[r2SCAN] NiAl in Pm-3m, free-standing 1.29 nm thick (100) film, 9 atomic layers, both faces Al-terminated, with 6.1 F atoms/nm² adsorbed in an ordered layer on the top face, 300 K, current along [010], by projection on atomic spheres: relative contribution of atomic layer 6 from the top (nickel) to the ballistic conductance = 18.9 %, relative contribution of atomic layer 7 from the top (aluminum) to the ballistic conductance = 1.8 %, relative contribution of atomic layer 8 from the top (nickel) to the ballistic conductance = 20.1 %, relative contribution of atomic layer 9 from the top (aluminum) to the ballistic conductance = 3.0 %
[r2SCAN] Al in Fm-3m, unsupported (111) film with a thickness of 1.15 nm, made, 5 atomic layers, 300 K, current along [10-1], by projection on atomic spheres: ballistic conductance projected onto layer 1 from the top, normalized to the total = 21.3 %, ballistic conductance projected onto layer 2 from the top, normalized to the total = 19.3 %, ballistic conductance projected onto layer 3 from the top, normalized to the total = 18.7 %
[r2SCAN] RhAl in Pm-3m, unsupported (100) film with a thickness of 0.45 nm, made, 3 atomic layers, both faces Al-terminated, 300 K, current along [010], by projection on atomic spheres (remark: the relaxation wasn't fully converged; magnetic here, unlike the bulk, perhaps spuriously; functionals differ widely on its moments): relative contribution of atomic layer 1 from the top (aluminum) to the ballistic conductance = 16.9 %, relative contribution of atomic layer 2 from the top (rhodium) to the ballistic conductance = 66.2 %
[r2SCAN] Mo in Im-3m, free-standing 1.82 nm thick (111) film, 20 atomic layers, 300 K, current along [10-1], by projection on atomic spheres: ballistic conductance projected onto layer 1 from the top, normalized to the total = 6.7 %, ballistic conductance projected onto layer 2 from the top, normalized to the total = 4.5 %, ballistic conductance projected onto layer 3 from the top, normalized to the total = 6.6 %, ballistic conductance projected onto layer 4 from the top, normalized to the total = 4.4 %, ballistic conductance projected onto layer 5 from the top, normalized to the total = 4.2 %, ballistic conductance projected onto layer 6 from the top, normalized to the total = 4.6 %
[PBEsol] CoAl in Pm-3m, unsupported (100) film with a thickness of 0.42 nm, made, 3 atomic layers, both faces Al-terminated, 300 K, current along [010], by projection on atomic spheres: relative contribution of atomic layer 1 from the top (aluminum) to the ballistic conductance = 10.8 %, relative contribution of atomic layer 2 from the top (cobalt) to the ballistic conductance = 78.5 %
[r2SCAN] Os in P63/mmc, unsupported (0001) film with a thickness of 1.73 nm, made, 8 atomic layers, 300 K, current along [11-20], by projection on atomic spheres: ballistic conductance projected onto layer 1 from the top, normalized to the total = 17.1 %, ballistic conductance projected onto layer 2 from the top, normalized to the total = 10.5 %, ballistic conductance projected onto layer 3 from the top, normalized to the total = 10.9 %, ballistic conductance projected onto layer 4 from the top, normalized to the total = 11.5 %
[r2SCAN] Rh in Fm-3m, free-standing 0.67 nm thick (110) film, 5 atomic layers, with 9.8 N atoms/nm² adsorbed in an ordered layer on the top face, 300 K, current along [1-10], by projection on atomic spheres (remark: magnetic here, unlike the bulk, perhaps spuriously; functionals differ widely on its moments): relative contribution of adsorbed nitrogen to the ballistic conductance = 1.8 %, ballistic conductance projected onto layer 1 from the top, normalized to the total = 15.1 %, ballistic conductance projected onto layer 2 from the top, normalized to the total = 15.8 %, ballistic conductance projected onto layer 3 from the top, normalized to the total = 23.3 %, ballistic conductance projected onto layer 4 from the top, normalized to the total = 22.1 %, ballistic conductance projected onto layer 5 from the top, normalized to the total = 22.0 %
[r2SCAN] CoSi2 in Fm-3m, unsupported (110) film with a thickness of 3.01 nm, made, 16 atomic layers, 300 K, current along [1-10], by projection on atomic spheres: layer-resolved ballistic conductance fraction (layer 1 from the top, mixed Co–Si plane) = 7.8 %, layer-resolved ballistic conductance fraction (layer 2 from the top, mixed Co–Si plane) = 5.3 %, layer-resolved ballistic conductance fraction (layer 3 from the top, mixed Co–Si plane) = 5.5 %, layer-resolved ballistic conductance fraction (layer 4 from the top, mixed Co–Si plane) = 6.2 %, layer-resolved ballistic conductance fraction (layer 5 from the top, mixed Co–Si plane) = 6.1 %, layer-resolved ballistic conductance fraction (layer 6 from the top, mixed Co–Si plane) = 6.2 %
[r2SCAN] MoSi2 in I4/mmm, unsupported (001) film with a thickness of 0.78 nm, made, 6 atomic layers, both faces Si-terminated and cut 1.29 Å above the next Mo layer, 300 K, current along [010], by projection on atomic spheres (remark: very sensitive to the Fermi level): relative contribution of atomic layer 1 from the top (silicon) to the ballistic conductance = 11.9 %, relative contribution of atomic layer 2 from the top (molybdenum) to the ballistic conductance = 37.0 %, relative contribution of atomic layer 3 from the top (silicon) to the ballistic conductance = 1.1 %
[PBEsol] Pt in Fm-3m, freestanding nanowire (growth direction [110], diameter 1.26 nm), 23 atoms per repeat, 300 K, current along the wire, by projection on atomic spheres: proportion of the total ballistic conductance G_bal on atoms with reduced coordination = 56.0 %
[r2SCAN] Ru in P63/mmc, unsupported (0001) film with a thickness of 1.71 nm, made, 8 atomic layers, with 7.9 F atoms/nm² adsorbed in an ordered layer on the top face, 300 K, current along [11-20], by projection on atomic spheres: ballistic conductance projected onto layer 6 from the top, normalized to the total = 11.3 %, ballistic conductance projected onto layer 7 from the top, normalized to the total = 12.0 %, ballistic conductance projected onto layer 8 from the top, normalized to the total = 16.7 %
[r2SCAN] NiSi in Pnma, unsupported (001) film with a thickness of 3.06 nm, made, 44 atomic layers, both faces Si-terminated and cut 0.59 Å above the next Ni layer, 300 K, current along [010], by projection on atomic spheres (remark: a slightly lower magnetic state may exist): relative contribution of atomic layer 1 from the top (silicon) to the ballistic conductance = 1.9 %, relative contribution of atomic layer 2 from the top (nickel) to the ballistic conductance = 4.8 %, relative contribution of atomic layer 3 from the top (nickel) to the ballistic conductance = 3.9 %, relative contribution of atomic layer 4 from the top (silicon) to the ballistic conductance = 0.9 %, relative contribution of atomic layer 5 from the top (silicon) to the ballistic conductance = 0.9 %, relative contribution of atomic layer 6 from the top (nickel) to the ballistic conductance = 3.5 %